With r2SCAN+rVV10, we obtain for C19H17BrO2 (P21) a mean Bader charge (C) of 0.09 e, a mean Bader charge (H) of 0.05 e, a mean Bader charge (O) of -1.17 e and a mean Bader charge (Br) of -0.08 e.

Calculations on CaRu2 (Cmcm, no. 63) with r²SCAN yield a mean Bader charge (Ca) of 1.30 e and a mean Bader charge (Ru) of -0.65 e.

With r²SCAN, we obtain for Ca5In (C2/m, no. 12) a mean Bader charge (In) of -2.65 e.

Calculations on Pt8Al21 (I41/a) with r²SCAN yield a mean Bader charge (Pt) of -4.55 e and a mean Bader charge (Al) of 1.73 e.

With r²SCAN, we obtain for MgRh2Ga2 (P4/mbm, no. 127) a mean Bader charge (Mg) of 1.59 e, a mean Bader charge (Rh) of -1.08 e and a mean Bader charge (Ga) of 0.28 e.

Calculations on Ag3Bi3SnS8 (R-3m) with r²SCAN yield a mean Bader charge (Ag) of 0.51 e, a mean Bader charge (Bi) of 1.33 e, a mean Bader charge (Sn) of 1.68 e and a mean Bader charge (S) of -0.90 e.

Calculations on Y2Pd3Ga9 (C2/c, no. 15) with r²SCAN yield a mean Bader charge (Y) of 1.59 e, a mean Bader charge (Pd) of -0.93 e and a mean Bader charge (Ga) of -0.04 e.

Calculations on Sr2MoO5 (P1, no. 1) with r²SCAN yield a mean Bader charge (Sr) of 1.62 e, a mean Bader charge (Mo) of 2.74 e and a mean Bader charge (O) of -1.20 e.

Calculations on ZrS2Cl2 (C2/m, no. 12) with r2SCAN+rVV10 yield a mean Bader charge (Zr) of 2.22 e, a mean Bader charge (S) of -0.45 e and a mean Bader charge (Cl) of -0.65 e.

Calculations on Mg3In5 (I4/mmm) with r²SCAN yield a mean Bader charge (Mg) of 1.41 e and a mean Bader charge (In) of -0.85 e.

Calculations on Nd6Si4S17 (P-1) with r²SCAN yield a mean Bader charge (Nd) of 2.02 e, a mean Bader charge (Si) of 2.71 e and a mean Bader charge (S) of -1.35 e.

Calculations on Ca2Rh5ZnAs2 (P4/mbm, no. 127) with r²SCAN yield a mean Bader charge (Ca) of 1.35 e, a mean Bader charge (Rh) of -0.51 e, a mean Bader charge (Zn) of 0.23 e and a mean Bader charge (As) of -0.19 e.

With r²SCAN, we obtain for Hf9Mo4As (P63/mmc, no. 194) a mean Bader charge (Hf) of 0.82 e, a mean Bader charge (Mo) of -1.35 e and a mean Bader charge (As) of -2.02 e.

With r²SCAN, we obtain for Y6ZnSe3S2 (C2/m, no. 12) a mean Bader charge (Y) of 1.71 e, a mean Bader charge (Zn) of -2.22 e, a mean Bader charge (Se) of -1.56 e and a mean Bader charge (S) of -1.67 e.

With r2SCAN+rVV10, we obtain for WTe2 (C2/m, no. 12) a mean Bader charge (W) of 0.68 e and a mean Bader charge (Te) of -0.34 e.

With r²SCAN, we obtain for Ba2Pd4AuIn3 (P-4m2, no. 115) a mean Bader charge (Ba) of 1.32 e, a mean Bader charge (Pd) of -0.74 e, a mean Bader charge (Au) of -0.60 e and a mean Bader charge (In) of 0.31 e.

Calculations on CdGeO3 ilmenite (R-3) with r²SCAN yield a mean Bader charge (Cd) of 1.34 e, a mean Bader charge (Ge) of 2.51 e and a mean Bader charge (O) of -1.28 e.

Calculations on β-CdP2O6 with r²SCAN yield a mean Bader charge (Cd) of 1.48 e, a mean Bader charge (P) of 3.89 e and a mean Bader charge (O) of -1.54 e.

With r²SCAN, we obtain for Hf4FeCo (I422, no. 97) a mean Bader charge (Hf) of 0.93 e, a mean Bader charge (Fe) of -1.81 e and a mean Bader charge (Co) of -1.90 e.

Calculations on NbNi14Al (P4/mmm) with r²SCAN yield a mean Bader charge (Nb) of 1.24 e, a mean Bader charge (Ni) of -0.24 e and a mean Bader charge (Al) of 2.06 e.

With r²SCAN, we obtain for Y11Co4Ga9 (Cmmm, no. 65) a mean Bader charge (Y) of 1.45 e, a mean Bader charge (Co) of -1.26 e and a mean Bader charge (Ga) of -1.21 e.

Calculations on NaLi3Ru2O6 (C2/m, no. 12) with r²SCAN yield a mean Bader charge (Na) of 0.86 e, a mean Bader charge (Li) of 0.91 e, a mean Bader charge (Ru) of 1.77 e and a mean Bader charge (O) of -1.19 e.

With r2SCAN+rVV10, we obtain for CH6Br3HgP (P1) a mean Bader charge (Hg) of 0.69 e, a mean Bader charge (C) of -0.79 e, a mean Bader charge (P) of 2.70 e, a mean Bader charge (H) of -0.19 e and a mean Bader charge (Br) of -0.49 e.

With r²SCAN, we obtain for CaPt4Zn4 (P42/nmc, no. 137) a mean Bader charge (Ca) of 1.50 e, a mean Bader charge (Pt) of -0.82 e and a mean Bader charge (Zn) of 0.44 e.